Computed values

* clean Mo(110) vs. amorphous SiO2 with 4.1 OH/nm², initial uptake of dicarbonyl(cyclopentadienyl)(ethyl)ruthenium with no inhibitor, p_precursor = 10 Pa: transition-state theory on r2SCAN+rVV10 (no better than guessing on published processes) (remark: this method missed its lab check on sticking probabilities; first steps on ideal surfaces, not a film's selectivity; one patch of a glass that a learned potential made; the slab has a lower form; this approach missed its lab check on selectivity; uptake on Mo(110) may be too high; uptake on SiO2 is rough) log10 of the Mo(110)/SiO2 uptake rate ratio at 150 °C 6.3, log10 of the Mo(110)/SiO2 uptake rate ratio at 250 °C 6.1, log10 of the Mo(110)/SiO2 uptake rate ratio at 350 °C 5.9